Calculated properties

Task: estimate the r2SCAN meta-GGA result for SiGe5C4 (space group Cm, No. 8).
Answer: mean interatomic distance between germanium and its 2 nearest neighbouring atoms 2.076 angstrom and mean interatomic distance between silicon and its 2 nearest neighbouring atoms 1.910 angstrom

Q: What does r2SCAN meta-GGA give for Ru8Si9Ge3 (space group C2, No. 5)?
A: The mean interatomic distance between germanium and its 2 nearest neighbouring atoms is 2.399 angstrom and the mean interatomic distance between silicon and its 2 nearest neighbouring atoms is 2.361 angstrom.